DFT results

compound, space group, system, functional, result
Ni7Al, Fm-3m, -, r2SCAN+rVV10, density of states within about 0.4 eV of the Fermi level 0.968 states/eV per atom; spin polarisation near the Fermi level -61.59 %; largest spin moment on one atom 0.833 μB
Bi2Te3-type indium(III) telluride, -, "Ge(In) defect, substitution level 1/14", HSE06+D3(BJ), density of states within about 0.4 eV of the Fermi level 0.252 states/eV per atom
Ti5Si3, P63/mcm, "In substituting for Si, 1 in 12", MS-B86bl, density of states within about 0.4 eV of the Fermi level 0.665 states/eV per atom
HfZrCTe, P-3m1, "Ti(Hf) defect, substitution level 1/8", r2SCAN+SOC, density of states within about 0.4 eV of the Fermi level 0.264 states/eV per atom
δ-tungsten mononitride, P-6m2, -, optB88-vdW, density of states within about 0.4 eV of the Fermi level 0.523 states/eV per atom
Sr2ScTiO6, C2/m, -, DFT-HSE06, density of states within about 0.4 eV of the Fermi level 0.264 states/eV per atom; spin polarisation near the Fermi level -94.66 %; largest spin moment on one atom 0.194 μB
IrCu2O5, C2/c, -, DFT-r2SCAN, density of states within about 0.4 eV of the Fermi level 0.628 states/eV per atom
Hf6Zr2N, Fm-3m, -, DFT-HSE06, density of states within about 0.4 eV of the Fermi level 0.783 states/eV per atom
Ti3Ir2Ga3, P-62m, "neutral Ti-on-Ga antisite, 24-atom cell", r2SCAN+SOC, density of states within about 0.4 eV of the Fermi level 0.599 states/eV per atom
VMn3Te8, -, "Ga(Mn) defect in a sheet, substitution level 1/9", DFT-HSE06, density of states within about 0.4 eV of the Fermi level 0.243 states/eV per atom; spin polarisation near the Fermi level 36.21 %; largest spin moment on one atom 3.947 μB
ZrTa5C6, P2/m, "V(C)^0 defect (site 3 of 4), 24 atoms/cell", MVS, density of states within about 0.4 eV of the Fermi level 0.308 states/eV per atom
Pt5Cu4, P1, "Zn(Cu) defect (site 1 of 4), substitution level 1/16", DFT-HSE06, density of states within about 0.4 eV of the Fermi level 0.507 states/eV per atom